Simulation summary

When Cu$_2$AgZn$_3$ (P4/mmm) is calculated with DFT (PBEsol), the density of states within about 0.2 eV of the Fermi level is 0.250 states/eV per atom, the Drude plasma energy (mean over directions) is 9.108 eV, the Drude plasma energy (in the basal plane) is 9.253 eV, the resistivity times mean free path, ρλ (mean over directions) is 7.770 10⁻¹⁶ Ω m², the resistivity times mean free path, ρλ (in the basal plane) is 7.337 10⁻¹⁶ Ω m² and the resistivity times mean free path, ρλ (along c) is 8.810 10⁻¹⁶ Ω m².
We ran r2SCAN+D3(BJ) on GaIn$_3$Te$_2$SeS (Cm) (+6.75% shear strain between [001] and [010]) and found that its lowest optical phonon at the zone centre (negative if imaginary) is 38.85 cm⁻¹.